Formula & Symmetry & Case & Method & Incompressibility [GPa] & lab value \\
\hline
fluorite titanium dioxide & - & - & PET-OMat-S (machine-learned potential) & 244 & TiO2 (rutile, P42/mnm): bulk modulus = 209 GPa (from high-pressure experiments) \\
intermetallic MnNi$_2$Al$_4$ & R$\bar{3}$m & - & PET-OMat-S (machine-learned potential) & 123 & - \\
intermetallic Ti$_2$Ni$_3$ & Cmcm & - & MACE-MPA-0 (machine-learned potential) & 128 & - \\
rubidium sodium phosphide RbNa$_2$P & R3m & - & DFT-PBEsol & 16 & - \\
intermetallic Cu$_3$Mg & Pm$\bar{3}$m & - & DFT-r2SCAN & 112 & - \\
BaSrSbI & R3m & - & SevenNet-0 (machine-learned potential) & 31 & - \\
Sc$_5$As$_4$Te & Immm & - & PET-OMat-S (machine-learned potential) & 80 & - \\
intermetallic Nb$_5$Mn & P4/mmm & - & PET-OMat-S (machine-learned potential) & 185 & - \\
MnCr2SiSe6 & R3 & - & MACE-MPA-0 (machine-learned potential) & 64 & - \\
intermetallic Ag$_4$PdCu$_3$ & C2/m & - & EAM (force field) & 124 & - \\
Cs$_5$AuAsP & R$\bar{3}$m & R$\bar{3}$m-ordered, unlike-pair fraction 100% & SevenNet-0 (machine-learned potential) & 16 & - \\
Ti2V2C3 & R3m & - & PET-OMAD-S (machine-learned potential) & 199 & - \\